First-principles data

Compound	System	Functional	Remark	Quadrupole coupling C_Q of ¹¹⁵In [MHz]
amorphous InGaZnO₄ with a low mass density of 4.75 g cm⁻³	In atom (bonded to 5 O; 3.60 Å from the defect) at an O vacancy holding one H (charge +1; as H on metal; the missing O was bonded to 2 Ga and 1 Zn; nearest metals Zn at 2.0 Å, Ga at 2.5 Å, Ga at 3.3 Å, In at 3.6 Å and In at 3.7 Å)	HSE06 on r2SCAN geometries	such values missed their lab check, which had only other elements; a learned potential made the glass; includes a lasting rearrangement of the glass	92